DFT results

BH$_{3}$* dissociation to BH$_{2}$* + H* on Cl/Ir(111) with 7.8 Cl atoms/nm², simulation cell of 1.03 nm² in the surface plane | rev-vdW-DF2 (remark: this method missed its lab check on clean surfaces' barriers; the layer rearranges into a higher form than its reference, and a lower one may exist; the search may have missed a lower arrangement of the layer; the saddle is mainly another motion than the bond's breaking; further bonds break past the saddle; the top lies below the separated reactants or products) | forward barrier E$_{a}$,fwd, referenced to the adsorbed reactant: 0.11 eV
reaction Al(N(CH3)2)3* → Al(N(CH3)2)2* + N(CH3)2* on Al-terminated θ-CuAl2(001) precovered with 2.2 hfac per nm², 1.83 nm² cell, hfac: hexafluoroacetylacetonate | r2SCAN+rVV10//rev-vdW-DF2 (remark: the same calculation in rev-vdW-DF2 missed its lab check on clean surfaces' barriers; the surface itself rearranges; the layer rearranges into a higher form than its reference, and a lower one may exist; the layer has a lower arrangement that the search missed; the search may have missed a lower arrangement of the layer) | forward barrier E$_{a}$,fwd, referenced to the adsorbed reactant: 1.69 eV
reaction SiCl* → Cl* + Si* on Si-terminated tetragonal WSi2(112) precovered with 14.5 Si per nm², simulation cell of 1.24 nm² in the surface plane | optB88-vdW//rev-vdW-DF2 (remark: the same calculation in rev-vdW-DF2 missed its lab check on clean surfaces' barriers; the surface itself rearranges; the layer rearranges into a lower form than its reference; the search may have missed a lower arrangement of the layer) | forward barrier E$_{a}$,fwd, referenced to the adsorbed reactant: 0.96 eV
elementary step SiHCl$_{3}$* → SiHCl$_{2}$* + Cl* on the Ir-precovered (19.1 per nm²) Si-terminated IrSi(011) surface, axes b < a < c, simulation cell of 1.57 nm² in the surface plane | optB88-vdW//rev-vdW-DF2 (remark: the same calculation in rev-vdW-DF2 missed its lab check on clean surfaces' barriers; the surface itself rearranges; it may split as it lands; the saddle is mainly another motion than the bond's breaking) | forward barrier E$_{a}$,fwd, referenced to the adsorbed reactant: 0.27 eV
decomposition of surface-bound Rh(CH$_{2}$CHCH$_{2}$)(CO)$_{2}$ to surface-bound Rh(CH$_{2}$CHCH)(CO)$_{2}$ and H on Rh(211) with 1.9 coadsorbed CH$_{2}$CHCH$_{2}$ per nm², simulation cell of 1.07 nm² in the surface plane | optB88-vdW//rev-vdW-DF2 (remark: the same calculation in rev-vdW-DF2 missed its lab check on clean surfaces' barriers; the layer rearranges into a higher form than its reference, and a lower one may exist) | forward barrier E$_{a}$,fwd, referenced to the adsorbed reactant: 0.39 eV
SiH$_{4}$* dissociation to SiH$_{3}$* + H* on I/Mo(321) with 6.3 I atoms/nm², simulation cell of 1.11 nm² in the surface plane | r2SCAN+rVV10//rev-vdW-DF2 (remark: the same calculation in rev-vdW-DF2 missed its lab check on clean surfaces' barriers; an adsorbed state may be short-lived; it may split as it lands) | forward barrier E$_{a}$,fwd, referenced to the adsorbed reactant: 0.02 eV
reaction Al(CH$_{3}$)$_{3}$* → Al(CH$_{3}$)$_{2}$* + CH$_{3}$* on the Al/Rh termination of RhAl(110) precovered by CH$_{3}$ at 7.9 per nm², simulation cell of 1.01 nm² in the surface plane | r2SCAN+rVV10//rev-vdW-DF2 (remark: the same calculation in rev-vdW-DF2 missed its lab check on clean surfaces' barriers; an adsorbed state may be short-lived; the barrier may be too high, as the path starts above the reactants' lowest state) | forward barrier E$_{a}$,fwd, referenced to the adsorbed reactant: 1.09 eV
reaction SiH2I2* → SiHI2* + H* on Si-terminated C54-TiSi2(111) precovered with 3.9 (Cp) per nm², simulation cell of 1.82 nm² in the surface plane | r2SCAN+rVV10//rev-vdW-DF2 (remark: the same calculation in rev-vdW-DF2 missed its lab check on clean surfaces' barriers; an adsorbed state may be short-lived; it may split as it lands; the layer has a lower arrangement that the search missed; the layer rearranges into a higher form than its reference, and a lower one may exist; only an estimate, as no saddle converged) | forward barrier E$_{a}$,fwd, referenced to the adsorbed reactant: 1.21 eV
reaction Hf(CH3)Cp2* → Hf(CH3)(Cp)* + (Cp)* on Hf/N-terminated HfN(100) | optB88-vdW//rev-vdW-DF2 (remark: the same calculation in rev-vdW-DF2 missed its lab check) | forward barrier E$_{a}$,fwd, referenced to the adsorbed reactant: 0.99 eV
reaction Mo((CH3)3CN)2* → Mo(CH3C(CH2)(CH3)N)((CH3)3CN)* + H* on Mo/Si-terminated tetragonal MoSi2(110) | RPBE//rev-vdW-DF2 | forward barrier E$_{a}$,fwd, referenced to the adsorbed reactant: 1.89 eV
H atom transfer from adsorbed CH$_{3}$CH(CH$_{3}$)NCHCHNC(CH$_{2}$)CH$_{3}$ to the Al-terminated NiAl(100) surface, leaving CH$_{3}$C(CH$_{2}$)NCHCHNC(CH$_{3}$)CH$_{3}$* | RPBE//rev-vdW-DF2 | forward barrier E$_{a}$,fwd, referenced to the adsorbed reactant: 0.46 eV | E$_{TS}$ − E(gas-phase reactant): -2.34 eV
reaction Zr(N(CH3)2)(Cp)* → Zr(Cp)* + N(CH3)2* on Al-terminated D023-ZrAl3(110) | r2SCAN+rVV10//rev-vdW-DF2 (remark: the same calculation in rev-vdW-DF2 missed its lab check; the barrier may be too low, as DFT didn't follow the whole path) | forward barrier E$_{a}$,fwd, referenced to the adsorbed reactant: 1.15 eV